a-Al2O3 slab with 7.2 surface OH per nm², reaction Si2H6 → SiH2(SiH3)* + H*, 1.11 nm² supercell
functional: r²SCAN+rVV10
remark: a product has no bond to the surface, and might desorb; one patch of a glass that a learned potential made; the slab has a lower form
length of the new Si-O bond in the product: 1.67 Å
length of the new H-Al bond in the product: 1.60 Å

hydroxylated monoclinic HfO2(-111) with 2.3×10¹⁴ cm⁻² terminal and 2.3×10¹⁴ cm⁻² bridging OH groups, reaction O-H* + SiH3(NSi2H6) → O-SiH3* + disilazane (first ligand exchange), 1.31 nm² surface cell
functional: r²SCAN+rVV10
remark: other bonds change too
Si-O bond length of the newly formed bond in the product: 1.62 Å